First-principles data

Compound & Symmetry & System & Theory & Remark & Result & experiment \\
\hline
MnFeCoPd(110) surface & P4mm & film thickness 3.8 Å & HSE06 hybrid DFT & - & net moment 2.38 μB/atom & - \\
Ta₅Ga₂C₃ & R3̄m & Cl atom occupying a C lattice site (site 2 of 2), 11.1% Cl-doped & vdW-DF2 & - & density of states within about 0.4 eV of the Fermi level 0.409 states/eV per atom & - \\
HfZrMnFe & F-43m & - & DFT (PBEsol) & - & density of states within about 0.4 eV of the Fermi level 0.985 states/eV per atom; spin polarisation near the Fermi level -23.57 %; largest spin moment on one atom 0.355 μB & - \\
Ti2VSi3 & Amm2 & - & HSE06 hybrid DFT & doubtful: it includes the strain energy of another functional's geometry & energy of formation -0.54 eV/atom & - \\
AgCuIn₂S₄(100) surface & I4̄2m & film thickness 8.5 Å & vdW-DF3-opt2 & doubtful: it includes the strain energy of another functional's geometry & surface energy 1.02 J/m2 & - \\
AgCd₂GaSe₄ & Cm & neutral Se vacancy defect (next to 1 Ag and 3 Cd), 32 atoms per supercell & HSE06 hybrid DFT & - & calculated widest gap near the Fermi level 0.976 eV; calculated gap between filled and empty levels 0.976 eV & undoped AgCd2GaSe4 (phase not stated): band gap = 1.7 eV (293 K, approximate value) \\
Zr2MoB6 & P6/mmm & neutral B vacancy, 27-atom cell & LAK & - & density of states within about 0.4 eV of the Fermi level 0.272 states/eV per atom & - \\
Ti₃InO & Cmcm & - & DFT (PBEsol) & - & volume 14.6 Å³/atom & - \\